Simulation summary

| compound | symmetry | functional | wavenumber of the lowest-lying optical phonon at the Brillouin zone centre (negative if imaginary) [cm^-1] |
|---|---|---|---|
| In5As2Sb3 | C2/m, #12 | DFT-PBEsol | 41.12 |
| LaScTiIr2 | I-4m2 | MACE-MPA-0 (machine-learned potential) | 64.13 |
| AlRu4Ta3 | P4/mmm, #123 | MACE-MPA-0 (machine-learned potential) | 58.52 |
| In2AgNi2 | P3m1, #156 | DFT-PBEsol | 90.48 |